MnPO3F·2H2O in P-1, #2 by HSE06 -> max. abs. magnetic moment per Mn atom (within atomic spheres) 4.29 μ_B
MnPaBr6 in R-3, #148 by HSE06 -> max. abs. magnetic moment per Mn atom (within atomic spheres) 4.56 μ_B, max. abs. magnetic moment per Pa atom (within atomic spheres) 0.99 μ_B
NiRh2O4 in I4_1/amd, #141 by HSE06 -> max. abs. magnetic moment per Ni atom (within atomic spheres) 1.66 μ_B
NiScF5 in C2/c, #15 by HSE06 -> max. abs. magnetic moment per Ni atom (within atomic spheres) 1.76 μ_B
Cs3Cd2MnBr9 in P-3m1, #164 by HSE06 -> max. abs. magnetic moment per Mn atom (within atomic spheres) 4.54 μ_B
CuAs2F8 in C2/m, #12 by HSE06 -> max. abs. magnetic moment per Cu atom (within atomic spheres) 0.79 μ_B
HgPtAsO6 in P-31c, #163 by HSE06 -> max. abs. magnetic moment per Pt atom (within atomic spheres) 0.25 μ_B, max. abs. magnetic moment per O atom (within atomic spheres) 0.11 μ_B
NiRhSe6 in P-1, #2 by HSE06 -> max. abs. magnetic moment per Se atom (within atomic spheres) 0.20 μ_B
Cs3VBr6 in R-3c by HSE06 -> max. abs. magnetic moment per V atom (within atomic spheres) 1.85 μ_B
KCuScCl6 in C2, #5 by HSE06 -> max. abs. magnetic moment per Cu atom (within atomic spheres) 0.68 μ_B
Ag6InF12 in R-3 by HSE06 -> max. abs. magnetic moment per Ag atom (within atomic spheres) 0.33 μ_B, max. abs. magnetic moment per F atom (within atomic spheres) 0.13 μ_B
CuO in I4/m, #87 by HSE06 -> max. abs. magnetic moment per Cu atom (within atomic spheres) 0.71 μ_B, max. abs. magnetic moment per O atom (within atomic spheres) 0.13 μ_B [experimental value: CuO (phase not stated): ordered moment = 0.68 μB (for Cu, very low temperature)]
LiWSb2O8 in Cmmm, #65 by HSE06 -> max. abs. magnetic moment per W atom (within atomic spheres) 0.41 μ_B
Fe2SiO4 in Pnma, #62 by HSE06 -> max. abs. magnetic moment per Fe atom (within atomic spheres) 3.49 μ_B [experimental value: ordered moment = 4 μB (for Fe, 4.2 K, Fe I site)]
ZrTiF6 in R-3m, #166 by HSE06 -> max. abs. magnetic moment per Ti atom (within atomic spheres) 1.40 μ_B
AgV2(PO4)(P2O7) in C2/c by HSE06 -> max. abs. magnetic moment per V atom (within atomic spheres) 1.51 μ_B
Rb4PtO4 in C2/m, #12 by HSE06 -> max. abs. magnetic moment per Pt atom (within atomic spheres) 0.71 μ_B, max. abs. magnetic moment per O atom (within atomic spheres) 0.35 μ_B
Ra2NbMoO6 in Fm-3m, #225 by HSE06 -> max. abs. magnetic moment per Mo atom (within atomic spheres) 1.66 μ_B
NiH2I2 in C2/m, #12 by HSE06 -> max. abs. magnetic moment per Ni atom (within atomic spheres) 1.55 μ_B, max. abs. magnetic moment per I atom (within atomic spheres) 0.15 μ_B
NiVAsO6 in P-31c, #163 by HSE06 -> max. abs. magnetic moment per Ni atom (within atomic spheres) 1.75 μ_B
Pt2AlO6 in Pnnm, #58 by HSE06 -> max. abs. magnetic moment per O atom (within atomic spheres) 0.14 μ_B, max. abs. magnetic moment per Pt atom (within atomic spheres) 0.13 μ_B
BaNb2F11 in Ibam by HSE06 -> max. abs. magnetic moment per Nb atom (within atomic spheres) 0.24 μ_B
MgSnVF6 in P-31c, #163 by HSE06 -> max. abs. magnetic moment per V atom (within atomic spheres) 2.28 μ_B
MgMn2(PO4)2F2 in P-1 by HSE06 -> max. abs. magnetic moment per Mn atom (within atomic spheres) 3.38 μ_B